Simulation summary

formula & space group & theory & modulus of elasticity in shear [GPa] & Young's modulus E [GPa] & ν & volumetric mass density [g/cm³] & modulus of hydrostatic compression [GPa] & Ranganathan–Ostoja-Starzewski anisotropy index \\
\hline
Sc$_4$In$_2$CN & P$\bar{3}$m1 & DFT (r2SCAN) & 68.4 & 167 & 0.22 & 5.07 & 98.8 & 0.11 \\
Y3Pd4Zn4 & Immm & DFT (r2SCAN) & 20.9 & 58.7 & 0.40 & 7.67 & 102 & 3.8 \\
CsAgNpS$_3$ & Cmcm & r²SCAN+rVV10 & 23.5 & 58.0 & 0.24 & 5.88 & 33.9 & 0.98 \\
Ag$_2$SnTeS$_2$ & Imm2 & r²SCAN+rVV10 & 11.0 & 30.9 & 0.40 & 5.44 & 51.4 & 1.7 \\
MgTi$_4$InN$_2$ & P$\bar{6}$m2 & DFT (r2SCAN) & 88.2 & 214 & 0.21 & 5.13 & 125 & 0.06 \\
Hf6MoAl & I4/mmm & DFT (r2SCAN) & 58.4 & 151 & 0.29 & 12.2 & 122 & 0.75 \\
Ba$_2$Ru$_3$O$_8$ & C2/m & DFT (r2SCAN) & 31.0 & 85.6 & 0.38 & 6.03 & 114 & 2.7 \\
C$_{16}$H$_4$F$_{10}$N$_4$ & P$\bar{1}$ & r²SCAN+rVV10 & 8.2 & 21.0 & 0.28 & 2.10 & 15.6 & 3.2 \\
CrSiSe$_2$F & P4/mmm & DFT (r2SCAN) & 43.6 & 110 & 0.26 & 4.85 & 77.0 & 2.0 \\
Sc$_3$Pd$_2$Ge$_4$ & C2/m & DFT (r2SCAN) & 50.8 & 132 & 0.30 & 6.58 & 109 & 0.96 \\
Sc$_3$Au$_2$Zn$_2$ & Cmmm & DFT (r2SCAN) & 39.5 & 104 & 0.32 & 8.56 & 96.9 & 0.54 \\
HfZr$_3$Pt$_2$ & P4mm & DFT (r2SCAN) & 60.7 & 160 & 0.32 & 11.8 & 147 & 0.42 \\
Sc2NiGa3 & Cm & DFT (r2SCAN) & 59.2 & 149 & 0.26 & 5.94 & 101 & 0.20 \\
Ti3Ge2 & P4/mbm & DFT (r2SCAN) & 91.3 & 224 & 0.23 & 6.00 & 137 & 0.24 \\
CaScSe2 & R-3m & DFT (r2SCAN) & 45.7 & 112 & 0.23 & 4.43 & 68.2 & 0.71 \\
Ti$_8$CN$_7$ & Fm$\bar{3}$m & DFT (r2SCAN) & 202 & 494 & 0.22 & 5.36 & 293 & 0.06 \\
LaCo$_2$ & R3m & DFT (r2SCAN) & 30.4 & 80.6 & 0.33 & 8.48 & 75.9 & 0.55 \\
Ti$_4$AgSi$_4$ & C2/m & DFT (r2SCAN) & 87.1 & 218 & 0.25 & 4.98 & 147 & 0.27 \\
Y$_2$Mo$_2$O$_7$ & I4$_1$/a & r²SCAN+U & 92.4 & 239 & 0.30 & 5.86 & 195 & 0.02 \\
Zr$_3$Zn & P4/mmm & DFT (r2SCAN) & 40.4 & 107 & 0.32 & 6.69 & 99.5 & 2.0 \\
TiV$_2$Mo$_6$ & C2/m & DFT (r2SCAN) & 86.3 & 231 & 0.34 & 8.88 & 235 & 0.65 \\
HfZr$_2$CoCu$_2$Al$_3$ & Amm2 & DFT (r2SCAN) & 73.0 & 187 & 0.28 & 7.20 & 141 & 0.72 \\
Ti$_3$Mn$_2$Rh & P4/mmm & DFT (r2SCAN) & 67.5 & 178 & 0.32 & 7.22 & 162 & 0.93 \\
Ti$_6$AuSn & Pm$\bar{3}$ & DFT (r2SCAN) & 75.4 & 189 & 0.26 & 7.31 & 129 & 0.07 \\